Computed values

intermediate of HF-mediated Ti-N bond scission in TiF3-NHTi(OH)3 (cluster model of the surface oxide on Ti nitride) in water, 3 further explicit waters, etchant at 1 mol/L, a path on which the metal first binds the new group; at this point: with the bond whole and a new group other than water on the metal by B3LYP-D4/C-PCM => Ti-N distance (bond to the leaving group) 2.195 Å, Ti-O distance (new bond) 2.134 Å, angle between the new bond and the bond to the leaving group 87 degrees
second transition state in the aqueous cleavage of the Ti-N bond of TiF3-NH2 (a cluster model of the oxidised surface of a nitride of Ti) by HO2⁻ (keeping its O-O bond), 3 further explicit waters, etchant at 1 mol/L, a path on which the metal first binds the new group; at this point: Ti-N breaks by B3LYP-D4/C-PCM => Ti-N distance (bond to the leaving group) 2.569 Å, magnitude of the imaginary frequency 66 cm-1